Crystal & Space group & Case & Functional & Remark & Result \\
\hline
amorphous SiO2 with 4.1 OH per nm² & - & band of the Si-O stretch of OH bonded to Si (mixed with the motion of the slab's own bonds; the 3rd highest in wavenumber of 3 such; 2 modes per cell) at the reacting site after the step O-SiHCl2* + H2O → O-SiHCl(OH)* + HCl (earlier: SiHCl3 binds at O-H and loses Cl as HCl), 1.5 nm² cell & rev-vdW-DF2 & one small patch, and a learned potential made the glass; the product may have lower forms & average bond length for the stretching mode 1.632 angstrom \\
N on O's site in amorphous Ga-Zn oxide (Ga:Zn = 2:1) & - & at an O site originally bonded to Ga at 1.89 Å, Ga at 1.93 Å, Ga at 1.96 Å & DD-PBE0 & a learned potential made the glass; not checked against measurements, and a related check on crystals missed; one site in one model; includes a lasting rearrangement of the glass & (+1/−1) CTL below the CBM 2.07 eV; (+1/−1) CTL above the VBM 2.01 eV \\
splitting of the silicon model compound SiH(SiH3)(OH)-SiH3 at the Si-Si bond by the F⁻ anion in water & - & microsolvated by 3 extra waters, 1 mol/L etchant, associative route & r2SCAN-D4/SMD//B3LYP-D4 & this method missed its lab check; the change with temperature is unreliable; rough, as its top isn't a saddle & log10(k_Eyring/s⁻¹) per bond at 80 °C with 1 mol/L etchant 2.9 \\
clean Si(100) (p(2×2), buckled dimers) & - & one impact of a neutral 50 eV Ar atom, incident at 55° from the normal, on a line that passes 0.80 Å from Si at the top and 1.31 Å from Si 1.4 Å below the top, slab at 0 K & PBEsol on r2SCAN geometries & not checked against measurements; one trajectory, not a mean & residual energy change ΔE (relaxed slab and departed species at rest minus unperturbed slab and free projectile) 4.11 eV \\
gas-phase dissociative ionization e⁻ + CoMe(CO)2 → Co(CO)2 + CH3⁺ + 2 e⁻ & - & - & PBE0-D3(BJ)//ωB97X-D3(BJ) & not checked against measurements; the double hybrid and the other functionals disagree & thermodynamic threshold energy at 0 K 11.92 eV \\
gaseous Mo(O2CH) & - & name: (formato)molybdenum & ωB97M-V//ωB97X-D3(BJ) & - & Mo 5s contribution to the orbital from which the electron is removed in vertical ionisation 43 %; Mo 4d contribution to the orbital from which the electron is removed in vertical ionisation 40 %; O 2p contribution to the orbital from which the electron is removed in vertical ionisation 10 %; share of the vertical-ionization hole orbital not accounted for by the isolated atoms' occupied shells 6 %; RMS radius of the orbital vacated by vertical ionization 1.7 angstrom \\
diamond (carbon) & - & substitutional lead & r2SCAN with HSE06 band edges & spin-orbit coupling matters here, and is left out; not converged with the cell's size; the host's gap may be too narrow & (+1/0) CTL above the VBM 0.56 eV; (+1/0) CTL below the CBM 4.74 eV \\
pristine Cu(111) & - & reaction Hf(NEtMe)4 → C12H31HfN4* + H* (by C-H scission; Hf(NEtMe)4 = tetrakis(ethylmethylamido)hafnium) at a full inhibitor layer of butanethiol (bound by BuSH → C4H9S* + ½ H2; 6.1 per nm²), 1.48 nm² surface unit cell & optB88-vdW//r2SCAN+rVV10 & not checked against measurements; a surface atom is drawn up, over an unknown barrier; from a constrained structure, not a true saddle & E_TS relative to the separated reactants 2.28 eV; transition-state energy relative to the adsorbed state 3.12 eV; E_TS(inhibited) − E_TS(uninhibited), each at its best site 3.21 eV \\
the intermediate in the aqueous cleavage of the Sn-O bond of Sn(OH)3-OSn(OH)3 (a cluster model of SnO2) by NH3 & - & 3 further explicit waters, etchant at 1 mol/L, a path on which the metal first binds the new group; at this point: with the bond whole and a new group other than water on the metal & ωB97M-V/SMD//B3LYP-D4 & - & Wiberg bond order (WBO) of the tin–oxygen bond to the leaving group 0.37; IAO atomic charge at the Sn centre 1.94 e; IAO charge q(O) of the leaving atom -0.86 e; Sn–N Wiberg index for the newly created bond 0.39 \\
electron-induced cleavage of a free Mo(C2H4)(CO)4 molecule into neutral Mo(CO)4, the C2H4⁺ fragment ion and 2 outgoing electrons & - & - & PBE0-D3(BJ)//ωB97X-D3(BJ) & not checked against measurements & thermodynamic threshold energy at 0 K 11.57 eV \\
InAs (F-43m) with a substitutional germanium concentration of 1.1×10²¹ cm⁻³ (6.25% of the arsenic sublattice) & - & periodic doping, neutral charge state, lattice vectors held at pristine r2SCAN+rVV10 values, SOC off & LAK on r2SCAN geometries & not checked against measurements & host-core-aligned shift of the valence band maximum (VBM) with doping 0.206 eV; spectral weight retained by the valence band edge 91 %; Ge contribution to the valence band maximum 11 %; E_C(doped) − E_C(undoped) with the host cores aligned 0.145 eV; unfolded spectral weight of the conduction band minimum 98 %; Ge contribution to the conduction band minimum 2.9 % \\
gas-phase SiH2Cl2 activation by Ir(CH2CHCH2)(CO)2 through oxidative addition to yield Ir(CH2CHCH2)(SiH2Cl)Cl(CO)2 & - & - & r2SCAN-D4//ωB97X-D3(BJ) & the same calculation in ωB97M-V missed its lab check on transition metals' reaction enthalpies & ΔH_rxn at 298 K -29.6 kJ/mol \\
GaN(0001)-2x2 (N adatoms, otherwise H-covered) & - & reaction SiH3* + H* → SiH4(g) (recombinative desorption) at an adatom and the nearest rest atom (N-SiH3 and Ga-H), surface cell area 1.05 nm² & transition-state theory on RPBE//r2SCAN+rVV10 & r2SCAN+rVV10 missed its lab check on barriers; the products lie above the transition state & log10 of the rate constant in s⁻¹ at 700 °C -1.5; log10 of the rate constant in s⁻¹ at 900 °C 1.0; log10 of the rate constant in s⁻¹ at 1100 °C 2.7 \\
pristine Mo(110) & - & reaction Mo(NtBu)2(NMe2)2 → Mo(NtBu)2(NMe2)* + NMe2* (Mo(NtBu)2(NMe2)2 = bis(tert-butylimido)bis(dimethylamido)molybdenum) at a full inhibitor layer of butanethiol (bound by BuSH → C4H9S* + ½ H2; 5.9 per nm²), less one molecule per cell,, surface cell area 1.54 nm², p = 10 Pa & transition-state theory on r2SCAN+rVV10 & not checked against measurements; a structure isn't fully relaxed; a surface atom is drawn up, over an unknown barrier; from a constrained structure, not a true saddle; its electronic state is in doubt; the final products' energy is unknown; with estimated vibrations & log10(net TOF / s⁻¹) at 150 °C, without competing reactions -68.7; log10(net TOF / s⁻¹) at 250 °C, without competing reactions -57.0; log10(net TOF / s⁻¹) at 350 °C, without competing reactions -49.0 \\
HfO2 with the monoclinic P21/c structure, Mg acceptors on 3.12% of the cation sublattice, O-site vacancies (1.56%) providing charge compensation & - & lattice-matched to the polar phase's (111) plane under +1% biaxial strain, own minimum-energy orientation, cation disorder from a single Hf31MgO63 SQS & r2SCAN meta-GGA & not checked against measurements & pseudocubic short-axis length 4.930 angstrom; median of the three pseudocubic lattice parameters 5.085 angstrom; longest pseudocubic lattice parameter 5.286 angstrom \\
hydroxylated α-Al2O3(0001), with 15.3 bridging OH per nm² & - & Ru atom (in C8H8O2Ru; bonded to 6 C, and to O of the surface) of the adsorbed product of the step Ru(chd)(CO)3 → Ru(chd)(CO)2* + CO (chd = 1,3-cyclohexadiene), coverage 0.73 per nm² & PBEsol ΔSCF on r2SCAN+rVV10 geometries & its lab check passed, but had no case like this; its calibration, in a metal, may not carry over; the product may have lower forms; less sure for a transition metal in a compound & BE(Ru 3d5/2) relative to E_vac of the surface prior to adsorption (single-line experimental calibration) 285.33 eV \\
amorphous In-Ga-O with In:Ga = 3:1 & - & In atom (bonded to 6 O; 2.96 Å from the defect) at an O vacancy holding two H (charge +2; as one H on metal and a hydroxyl; the missing O was bonded to 1 In and 2 Ga; nearest metals Ga at 1.7 Å, Ga at 2.2 Å, In at 2.4 Å, In at 3.2 Å and Ga at 3.4 Å) & LAK on r2SCAN geometries & such values missed their lab check, which had only other elements; a learned potential made the glass; includes a lasting rearrangement of the glass & QCC C_Q for In-115 212 MHz \\
Cu native-oxide surrogate, Cu2O(100) with 5.6 bridging OH per square nanometer & - & reaction O-H* + Mo(MeCp)(CO)2(NO) → O-Mo(CO)2(NO)* + MeCpH (Mo(MeCp)(CO)2(NO) = dicarbonyl(methylcyclopentadienyl)(nitrosyl)molybdenum), 1.43 nm² surface unit cell & optB88-vdW//r2SCAN+rVV10 & not checked against measurements & adsorbed-product state energy with respect to the isolated reactants -0.12 eV; reaction energy from the separated reactants to the separated products 0.51 eV; energy cost of desorbing the volatile by-product 0.63 eV \\
ruthenium monosilicide & Pm-3m & oxygen interstitial defect, ground-state site, O source: H2O, by-product: H2 & RPBE on rescaled r2SCAN geometries & not checked against measurements & energy of solution ΔE_sol (ZPE not included) 4.36 eV; E_sol incl. r2SCAN ZPE 4.14 eV \\
an O vacancy with added N near the interface of amorphous Al2O3 on amorphous InGaZn4O7 & - & 5.2 Å into the amorphous Al2O3 from interface 1 & HISS & one site in one model; a metastable level in HSE06; the same calculation in HSE06 missed its lab check & +1/0 CTL referenced to the VBM of amorphous InGaZn4O7 2.64 eV; 0/-1 CTL referenced to the VBM of amorphous InGaZn4O7 2.64 eV \\
the aqueous conversion of [Ni(NH2OH)(H2O)5]²⁺ (octahedral, triplet, ligand bound by 1 amine N, protonated at O on N) to [Ni(NH2OH)(H2O)5]²⁺ (octahedral, triplet, ligand bound by 1 O on N, protonated at amine N) & - & ligand, in any protonation state: hydroxylamine & ωB97M-V/SMD//B3LYP-D4 with no outer waters & not checked against measurements & standard Gibbs energy change (ΔG°, 25 °C) 7.5 kJ/mol \\
H/Ge(110) surface, H-covered everywhere but the reaction site & - & reaction Si3H8(g) → Si2H5* + SiH3* (dissociative adsorption) at two bonded surface atoms (bare Ge and bare Ge), surface cell area 1.36 nm² & HSE06-D3(BJ)//r2SCAN+rVV10 & r2SCAN+rVV10 missed its lab check on barriers & forward reaction barrier from the adsorbed state 0.81 eV; E_TS relative to separated reactants 0.04 eV; reverse activation energy 2.32 eV; energetic span of the reaction path (largest rise from any state to a later one) 0.81 eV \\
interstitial H in amorphous In-Ga oxide (In:Ga = 1:1) & - & 180-atom sample no. 5 & r2SCAN + transition-state theory & a learned potential made the glass; not checked against measurements & H/D diffusivity ratio, D_H/D_D, at 100 °C 2.3; H/D diffusivity ratio, D_H/D_D, at 200 °C 2.0; H/D diffusivity ratio, D_H/D_D, at 300 °C 1.7; H/D diffusivity ratio, D_H/D_D, at 400 °C 1.6 \\
gas-phase reaction BCl2(NHiPr) → BCl2 + NHiPr & - & - & ωB97M-V//PBE0-D3(BJ) & not checked against measurements & bond dissociation enthalpy (BDE) at 298 K 557.6 kJ/mol; Gibbs energy change on reaction at 298 K and 1 bar 499 kJ/mol; Gibbs energy change on reaction at 500 K and 1 bar 458 kJ/mol; Gibbs energy change on reaction at 700 K and 1 bar 417 kJ/mol \\
LaNiZn & P-62m & cell and coordinates from the r²SCAN meta-GGA & LAK + Boltzmann transport with a constant mean free path & the same calculation in r2SCAN missed its lab check & Hall carrier density at 295 K from the absolute value of the average Hall coefficient 15.2 ×10²² cm⁻³; Hall mobility at 295 K normalized to a 1 nm mean free path 0.271 cm² V⁻¹ s⁻¹ \\
the Si vacancy on Os/Si-terminated CsCl-type OsSi(110) & - & ideal cut & DFT (PBEsol) & not checked against measurements; this ideal face wouldn't be stable in equilibrium & ΔE_f^eff vs. stoichiometric bulk at 300 °C 2.66 eV \\
isolated slab with 5 metal-atom layers built from bulk ferroelectric Pca21 HfO2 in the (111) orientation & - & top and bottom surfaces each with 3 adsorbed H2O per 45 Å² cell, polar direction c & r2SCAN+rVV10 & not checked against measurements & average metal–oxygen bond distance for O bonded to 3 cations at the negatively poled surface 2.10 angstrom; mean Bader charge q_B of oxygen with 3 cation neighbours at the negatively polarised face -1.31 e; average metal–oxygen bond distance for O bonded to 4 cations at the negatively poled surface 2.18 angstrom; mean Bader charge q_B of oxygen with 4 cation neighbours at the negatively polarised face -1.34 e; mean metal–OH distance for OH bonded to 1 metal atom at the negative polar face 2.08 angstrom; mean q_Bader of OH bound to 1 cation (P− surface) -0.68 e \\
alpha-gallium(III) oxide & R-3c & substitutional zirconium on the gallium site, q = +1, defect density 1×10²⁰ cm⁻³, without phonon-carrier scattering, orientational average & PBEsol (partly with r2SCAN force constants) + T-matrix and Boltzmann transport & the same calculation in r2SCAN missed its lab check on dopants that give free carriers; the defect's scattering is probably a little low & relative lowering of the 300 K lattice thermal conductivity 7.7 %; Δ(1/κ) at 300 K 5.5 m K/kW \\
wurtzite BeO with Zn on 33.3% of the cation sites & - & stress-free, one quasi-random Be32Zn16O48 cell, single domain & r2SCAN+rVV10 & not checked against measurements & stiffness matrix element C11 328 GPa; stiffness matrix element C12 133 GPa; stiffness matrix element C13 114 GPa; stiffness matrix element C33 352 GPa; stiffness matrix element C44 88 GPa \\
hexagonal lanthana & - & missing lanthanum atom, N↑ − N↓ equivalent to 1 μB at q = 0 and 0 μB at q = -1, higher-lying local minimum at q = -1 & HSE06 hybrid DFT & the same atoms are lower as another defect; such energies were too low in their lab check & vertical emission energy for radiative capture of an electron by the defect in charge state 0 2.55 eV \\
a-InGaZnO4 at a low density of 4.75 g/cm³ & - & O atom (neighbours Ga at 1.85 Å (which has 4 O), Ga at 1.89 Å (4 O), Zn at 1.91 Å (3 O)), pristine, quenched model 2, 1 eV broadening, energies calibrated against the measured ZnO peak & LAK with a full core hole on r2SCAN geometries & not checked against measurements; a learned potential made the glass & cross section at the 1st of 2 maxima in the O K-edge NEXAFS spectrum 1.62 Mb; O K-edge XAS peak cross-section (peak 2 of 2) 0.56 Mb \\
SiH4/β-Si3N4(0001) adsorption system with site densities of 6.0 per nm² for OH and 6.0 per nm² for NH & - & intact molecule, surface coverage 0.67 nm^-2 & RPA+rSE@PBEsol//r2SCAN+rVV10 & not checked against measurements; the surface is metastable, as it has a lower form & adsorption energy E_ads (negative = exothermic) -0.26 eV \\